BaCd2Sb2 [P-3m1], (11-20) surface, 9.7 Å film | PBE+D4 (remark: doubtful: it includes the strain energy of another functional's geometry) | surface energy σ: 0.55 J m-2
rhombohedral gallium fluoride | DFT (PBE) | ε(0): 6.7